Simulation summary

r²SCAN predicts that TiW2O6 (space group P42/mnm, no. 136) has a volume of 10.9 Å³ per atom.

r2SCAN+rVV10 gives a (118) slab of Li3Ti5Ir3Pt2Sn5 (space group I-4m2, no. 119) a surface energy of 2.06 J/m².

r²SCAN predicts that MgB3N (space group Immm, no. 71) has a volume of 8.9 Å³ per atom.

HSE gives Mg6Sb2Te3 (space group Imm2, no. 44) a calculated least direct gap of 1.61 eV and a calculated band gap with spin-orbit coupling of 1.60 eV.

HSE gives KMnW2O8 (space group P-1, no. 2) a calculated band gap of 2.90 eV.

r2SCAN+rVV10 gives CsDySeS (space group R3m) a bulk modulus of 45 GPa.

r²SCAN gives Hf7Au6Al2N5 (space group Cm, no. 8) a volume of 15.1 Å³ per atom.

r2SCAN+rVV10 predicts that the (0001) surface of Na2Th2In2N (space group P-3m1) has a work function of 2.96 eV.

r²SCAN predicts that MgAl4GeN6 (space group P21) has a shear modulus of 117 GPa and a Young's modulus of 293 GPa.

r²SCAN gives Li4CoFe3O8 (space group Pmma) a shear modulus of 84 GPa and a Young's modulus of 210 GPa.

an optimally tuned hybrid with spin-orbit coupling gives BaH2S4 (space group P21) a calculated band gap of 3.48 eV.

r²SCAN predicts that Lu7Pt16Cu8Si (space group P4/mmm, no. 123) has a formation energy of -0.85 eV per atom.

r²SCAN predicts that LiRh7O12 (space group R3, no. 146) has a shear modulus of 83 GPa and a Young's modulus of 220 GPa.

r2SCAN+rVV10 gives SrLuMgGa2Se6F (space group P312, no. 149) a shear modulus of 25 GPa and a Young's modulus of 64 GPa.

r²SCAN predicts that Sr8Ti7SiO24 (space group P4/m, no. 83) has a density of 5.16 g/cm³ and a cohesive energy of 6.40 eV/atom.

GGA-PBEsol predicts that YHf2N3 (space group P63mc, no. 186) has a volume of 12.2 Å³ per atom.